DFT results

formula & symmetry & case & method & remark & substitution energy [eV] \\
\hline
Cu$_{2}$SnTe$_{3}$ & Cm & Cu-site Au (AuCu), 1 out of 10 & PET-OMAD-S (machine-learned potential) & - & 0.24 \\
LiNbO3-type NiTiO$_{3}$ & - & O-site F (FO), 1 out of 24 & r²SCAN & not the ground state & 0.32 \\